{"compound": "m-zirconium dioxide", "system": "Si-for-Zr substitution, charge +1, spin 1/2, about C1 symmetry, nucleus: Zr with 7 O at 2.04 to 2.30 Å, 3.51 Å from the atom with the most spin", "method": "HSE06", "⁹¹Zr quadrupole coupling constant C_Q [MHz]": -25.6, "EFG asymmetry parameter η": 0.25, "site spin magnetisation (Voronoi-cell integration) [electrons]": -0.001, "d-orbital spin population in the atom's PAW sphere [electrons]": -0.001}